{"formula": "NiPb15S32 (103) surface", "sg": "I4", "case": "non-spin-polarized", "xc": "r²SCAN", "γ_surf [J/m²]": 0.3}
{"formula": "Mg2TiO4", "sg": "P4122", "case": "(103) surface", "xc": "r²SCAN", "remark": "may be polar", "γ_surf [J/m²]": 1.6}
{"formula": "AlCo3Si5 (11-1) surface", "sg": "C2/c", "case": "non-spin-polarized", "xc": "r²SCAN", "γ_surf [J/m²]": 1.9}
{"formula": "Os3CoSi6 (111) surface", "sg": "P-4c2", "xc": "r²SCAN", "γ_surf [J/m²]": 1.8}